{"compound": "Ba2V2Se2OF2", "space_group": "I4/mmm", "method": "PBEsol", "remark": "not the ground state; doubtful: it relaxed to a cell whose proportions differ from the given one's by over 8%", "magnetic moment [μ_B/atom]": 0.3}
{"compound": "Nb3CrC4", "space_group": "Pm-3m, cubic", "method": "r2SCAN+SOC", "magnetic moment [μ_B/atom]": 0.3}
{"compound": "NaFeSe2", "space_group": "I-4m2, tetragonal", "method": "HSE06", "remark": "not the ground state", "magnetic moment [μ_B/atom]": 0.8}
{"compound": "CuCl3", "space_group": "C2/m, monoclinic", "method": "rVV10", "magnetic moment [μ_B/atom]": 0.0}